{"compound": "Fe₆Co", "space_group": "R3̄, #148", "system": "(112̄0) surface plane, 15.7-Å-thick slab", "method": "GGA-PBEsol", "near-Fermi-level density of states (DOS, window half-width ≈ 0.2 eV) [states/eV per atom]": 0.936, "spin polarization ratio near the Fermi energy [%]": 5.09, "maximum spin magnetic moment on a single atom [Bohr magnetons]": 2.741}